| Formula | System | Method | Shortest Hf-O bond distance [Å] | Maximum Hf–O bond length [Å] | Shortest Hf–O bond length to the surface [Å] | Maximum bond length r_max(Hf–O_surf) [Å] | Vertical distance above the highest heavy atom of the adsorbate-free surface [Å] |
|---|---|---|---|---|---|---|---|
| hydroxylated monoclinic HfO2(-111), with 2.3 terminal OH and 2.3 bridging OH per nm² | Hf atom (bonded to 4 O, and to 2 O of the surface) of intact adsorbed Hf(OiPr)4, coverage 0.57 per nm² | r2SCAN+rVV10 | 1.92 | 2.11 | 2.23 | 2.27 | 1.0 |